Calculated properties

PBEsol+DMFT run on Ti4TaSi5 (P4/mmm, No. 123) finished: largest lasting moment of a d shell in the paramagnet = 0.115 μB, largest instantaneous moment of a d shell = 1.611 μB, mass enhancement of the quasiparticles = 1.112
r²SCAN run on Mo3CAs (Cmcm, No. 63), +0.5% (001) biaxial strain finished: lattice constant a = 3.148 Å, lattice constant b = 10.99 Å, lattice constant c = 7.932 Å, density = 9.069 g/cm³, mean distance to the nearest neighbour = 2.193 Å, shortest distance from Mo to its first shell of neighbours = 2.049 Å